Calculated properties

| Formula | Case | Theory | Remark | Isotropic ⁶⁹Ga hyperfine coupling a [MHz] | Axial ⁶⁹Ga hyperfine coupling b (A∥ = a + 2b) [MHz] |
|---|---|---|---|---|---|
| wurtzite gallium(III) nitride | Fe atom occupying a Ga lattice site paired with interstitial H, charge 0, spin 2, about Cs symmetry, nucleus: Ga with 4 N at 1.93 to 1.95 Å, 3.24 Å from the atom with the most spin, mean of 2 alike | HSE06 | the isotropic part lacks core polarization | 13.5 | 1.21 |